Q: What does rev-vdW-DF2 give for the reaction SiH* → H* + Si* on Si-terminated Mo3Si(110) precovered with 14.8 Si per nm² (1.35 nm² cell) (remark: the layer has a lower arrangement that the search missed)?
A: The d(Si–H) at the transition state for the bond being cleaved is 1.87 Å, the magnitude of the imaginary frequency at the transition state in the rigid-slab approximation is 802 1/cm, the net Bader charge of the adsorbate at the transition state is -0.10 e and the zero-point energy correction to the forward activation energy is -0.10 eV.

Q: What does rev-vdW-DF2 give for H transfer to the surface (SiH₃CH₃* → SiH₂CH₃* + H*) on the Si-terminated (112) slab of tetragonal WSi₂ with a preadsorbed Br layer of 6.4 atoms nm⁻² (slab area 1.24 × 10⁻¹⁴ cm² per cell) (remark: the layer has a lower arrangement that the search missed; the surface itself rearranges)?
A: The d(Si–H) at the transition state for the bond being cleaved is 1.88 Å, the magnitude of the imaginary frequency at the transition state in the rigid-slab approximation is 67 1/cm, the net Bader charge of the adsorbate at the transition state is -0.13 e and the zero-point energy correction to the forward activation energy is -0.01 eV.

Task: estimate the rev-vdW-DF2 result for dissociation of adsorbed cyclo[CH(SiH)CHCHCHCH] into adsorbed cyclo[CH(Si)CHCHCHCH] and adsorbed H on the Mo/Si-terminated tetragonal MoSi₂(110) slab.
Answer: d(Si–H) at the transition state for the bond being cleaved 2.07 Å, magnitude of the imaginary frequency at the transition state in the rigid-slab approximation 289 1/cm, net Bader charge of the adsorbate at the transition state -0.34 e and zero-point energy correction to the forward activation energy -0.06 eV

Q: What does rev-vdW-DF2 give for the surface reaction SiH₄* → SiH₃* + H* on the (110) face of CsCl-type RuSi with mixed Ru–Si termination and 3.1 preadsorbed PF₃ per nm² (slab area 0.97 × 10⁻¹⁴ cm² per cell)?
A: The d(Si–H) at the transition state for the bond being cleaved is 3.23 Å, the magnitude of the imaginary frequency at the transition state in the rigid-slab approximation is 449 1/cm, the net Bader charge of the adsorbate at the transition state is -0.15 e and the zero-point energy correction to the forward activation energy is -0.07 eV.